Calculated properties

P2H4I3 in C2/c; r²SCAN+rVV10; daylight transmission at 10 nm thickness 77 %
Pd6PtAu2 in C2/m, 197Au Mössbauer spectrum; r²SCAN; QS(Au) -0.12 mm/s; gold electric field gradient (V_zz) -1.12 ×10²¹ V/m²; EFG asymmetry parameter η at the Au site 0.13
Sc2Mn3Ni in P63/mmc; r²SCAN + SOC; orbital moment μ_L of Sc for b-axis magnetisation -0.002 μ_B; orbital moment μ_L of Mn for b-axis magnetisation 0.012 μ_B; Sc orbital magnetic moment (spin quantization axis along [210]) -0.002 μ_B; Mn orbital magnetic moment (spin quantization axis along [210]) 0.013 μ_B; Ni orbital magnetic moment (spin quantization axis along [210]) 0.020 μ_B
ZrNi9Al2 in P4/mmm; r²SCAN + SOC; MAE per unit volume 0.0058 MJ/m³; MAE 0.0013 meV per magnetic atom
LaIr6Ge6 in P6/mmm, 193Ir Mössbauer resonance; r²SCAN; QS(Ir) 1.01 mm/s; iridium electric field gradient (V_zz) 6.56 ×10²¹ V/m²; EFG asymmetry parameter η at the Ir site 0.08
CrON in C2/m; r²SCAN; net spin moment 0.0 μB/atom
MoRuRhPt in Pmmm; r²SCAN; magnitude of the Ru quadrupole coupling constant 15.2 MHz; highest NQR transition frequency for Ru 4.46 MHz; EFG asymmetry parameter η at the Rh site 0.18; platinum electric field gradient (V_zz) 3.13 ×10²¹ V/m²; EFG asymmetry parameter η at the Pt site 0.48
ordered Sr3In0.5Al0.5 in I4/mmm; r²SCAN; ρ × λ (worst axis) 279 ×10⁻¹⁶ Ω m²
Pnma CaTiO3(001) on F-43m CdTe(110); r²SCAN+rVV10 with HSE06 band edges; valence band offset E_v(CaTiO3) − E_v(CdTe) -2.53 eV; conduction band offset E_c(CaTiO3) − E_c(CdTe) 0.11 eV
ferroelectric LiTaO3, W atom occupying a Ta lattice site; r²SCAN with HSE06 band edges; zero-phonon transition energy for hole capture by the q = 0 defect 4.30 eV; lattice reorganization energy λ (h⁺ capture, initial q = 0) 0.99 eV; average phonon energy for hole capture in charge state 0 89 meV; luminescence peak if a centre of charge 0 captures a hole radiatively 3.31 eV; full width at half maximum of the emission band at 300 K for hole capture at charge 0 0.72 eV
VNi6Ir2 in C2/m; r²SCAN + SOC; Ir orbital magnetic moment (spin quantization axis along [201]) 0.057 μ_B; m_L(V) with the spin axis along [0.03 0 1] 0.003 μ_B; m_L(Ir) with the spin axis along [0.03 0 1] 0.069 μ_B
Gd2RuOsP2O2 in P-4m2; r²SCAN; osmium electric field gradient (V_zz) 22.9 ×10²¹ V/m²; EFG asymmetry parameter η at the Os site 0.00; magnitude of the Os quadrupole coupling constant 476 MHz; highest NQR transition frequency for Os 238 MHz
Pd2Si (10-10) [P-62m]/YSi2 (103) [I41/amd] interface; r²SCAN+rVV10; interface separation energy 2.35 J/m²; shortest interfacial contact distance 2.28 angstrom; contact potential 0.47 eV
ordered Hf0.5Zr0.5O2 in P-4m2, Al atom occupying a Hf lattice site, defect formation energy minimized over growth conditions; r²SCAN with HSE06 band edges (remark: further charges may be stable); energy of defect formation with the Fermi level at the gap centre 0.26 eV
PbSb2Te4 in R-3m, free carriers (electrons); r²SCAN + SOC (remark: The undoped crystal's own electrons and holes change the coefficient by 10 μV/K or more up to 10¹⁸ per cm³ at 300 K, up to 10¹⁹ at 600 K and up to 10²⁰ at 900 K, and the second set's often at heavier doping and lower temperature too. Those values, of which some even have their sign reversed, hang on the gap, and on giving electrons and holes the same relaxation time. r2SCAN can close a real gap. HSE06 gives these bands a gap of 0.12 eV); maximum PF/τ at 300 K 21 ×10¹⁰ W/(m K² s); maximum PF/τ at 600 K 62 ×10¹⁰ W/(m K² s); maximum PF/τ at 900 K 99 ×10¹⁰ W/(m K² s)
MgSO3·6H2O in R3; r²SCAN+rVV10; one-dimensional rms displacement of Mg atoms at 0 K 0.058 angstrom; one-dimensional rms displacement of H atoms at 0 K 0.136 angstrom; one-dimensional rms displacement of S atoms at 0 K 0.056 angstrom; one-dimensional rms displacement of O atoms at 0 K 0.075 angstrom
Cu5AuZn6 in Cmmm, 197Au Mössbauer resonance; r²SCAN; QS(Au) 0.53 mm/s; gold electric field gradient (V_zz) 4.85 ×10²¹ V/m²; EFG asymmetry parameter η at the Au site 0.47
MnFeAl in I4mm; r²SCAN; Curie–Weiss temperature 671 K
fersmite (CaNb2O6); r²SCAN; valence-band Fröhlich constant 4.42; polaronic binding energy of a hole 344 meV
ordered Mg0.2Zn0.8Te in P3m1; r²SCAN + SOC; relaxation-time-normalized electrical conductivity of the undoped crystal parallel to the c axis at 900 K 5.1e-05 ×10¹⁸ per Ω m s
Co3Ni12Al in P4/mmm; r²SCAN + SOC; MAE per unit volume 0.44 MJ/m³; MAE 0.034 meV per magnetic atom; anisotropy field 1.2 T; magnetic hardness parameter κ 0.80; BH_max limit 174 kJ/m³
Rb4UNp3S8 in R-3m; r²SCAN+rVV10; mean Bader basin volume V_Bader of Rb 27.7 Å^3; mean Bader basin volume V_Bader of U 21.6 Å^3; mean Bader basin volume V_Bader of Np 21.5 Å^3; mean Bader basin volume V_Bader of S 32.4 Å^3
Y3Al2Ge2 in Immm; r²SCAN; average volume per atom 23 Å3/atom
zinc blende GaN in F-43m, Ga antisite on the N site; HSE06 (remark: further charges may be stable); E_c − ε(0/-1) 0.12 eV